Simulation summary

Na3Cl2I [#164], neutral V_Na (next to 6 Cl), 24-atom supercell, referenced to the pure elements | SevenNet-0+D3(BJ) (machine-learned potential) | E_form: 3.23 eV